DFT results

When CBrAs in R3m (-0.5% biaxial strain in the (0001) plane) is calculated with LDA, the electron effective mass is 0.76 m0. In experiments on WO3 (P21/c) at ambient pressure, the electron mass is 0.9 m_e (298 K, approximate value). When WO3 in Pm-3m (at 5 GPa) is calculated with PBEsol (remark: doubtful), the electron effective mass is 0.23 m0.